compound & space group & case & functional & ionization potential [eV] \\
\hline
ZnBi2O6 & P-31m & (11-20) surface, 10.9 Å film & r²SCAN & 8.04 \\
Zn2HgS3 (010) surface & Fdd2 & 17.6 Å thin film & GGA-PBEsol & 5.86 \\
WTi2CaO8 (100) surface & C2/m & 10.5 Å thin film & r²SCAN & 7.00 \\
CdAg2GeSe2Te2 (110) surface & Fmm2 & 6.1 Å thin film & HISS+SOC & 5.96 \\
Ge2Si (10-10) surface & P-3m1 & slab thickness 13.7 Å, H-passivated & HSE & 4.81 \\
Ba2CdAsBi (110) surface & Cmc21 & 13.7 Å thin film & r²SCAN & 2.62 \\
SnPb3Se3Te (110) surface & P4mm & 15.7 Å thin film & r²SCAN & 4.15 \\
Ruddlesden-Popper barium orthostannate (100) surface & I4/mmm & 4.2 Å thin film & r²SCAN & 4.29 \\
HfSe2 & R-3m & sheet, 4 layers & DFT-LDA & 5.52 \\
Ga2SiSe (110) surface & I-42d & 6.0 Å thin film & HISS & 5.61 \\
LiCaSb & Pnma & (001) surface, 8.2 Å film & WC & 2.55 \\
PbSrSe2 (110) surface & P4/mmm & 9.2 Å thin film & HISS+SOC & 4.59 \\
BaSiSe3 & C2/m & (001) surface, 16.0 Å film & vdW-DF3-opt1 & 5.14 \\
molybdenum nitride trichloride (MoNCl3) & P-1 & two-dimensional crystal, 1-layer slab & rVV10 & 7.77 \\
hafnium disulfide (HfS2) & R-3m & two-dimensional crystal, 4 monolayers & rVV10 & 6.48 \\
magnesium fluoride (MgF2) & - & slab cut parallel to the (110) plane, t ≈ 10 Å, outermost F atoms replaced with Cl & HISS & 7.91 \\